Computed values

- In₂AlGa₃As₄Sb₂ [P1, no. 1]: optB88-vdW (remark: doubtful: it includes the strain energy of another functional's geometry) excess enthalpy over a mechanical mixture of Cm InAl₂As₂Sb and Cm InGa₂As₂Sb -1.461 meV per atom